With rev-vdW-DF2, we obtain for an ordered monolayer of the phosphonic acid C11H25O4P (R-PO(OH)2 → RPO3H* + H*, R = 11-hydroxyundecyl, H* on a surface anion) on bare wurtzite ZnO(10-10) (2.98 molecules per nm², 1 per cell) (remark: this kind of calculation missed its lab check) a SAM thickness (uncoated surface's top atom to molecules' top atom, H atoms excluded) of 11.5 Å. Calculations on an ordered monolayer of the phosphonic acid C4H11O3P (R-PO(OH)2 → RPO3H* + H*, R = butyl, H* on a surface anion) on bare tetragonal SrTiO3(001), SrO-ended (3.3 molecules/nm², 1 per cell) with rev-vdW-DF2 (remark: this kind of calculation missed its lab check; protons moved, so the layer isn't quite the equation's product) yield a SAM thickness (uncoated surface's top atom to molecules' top atom, H atoms excluded) of 5.0 Å.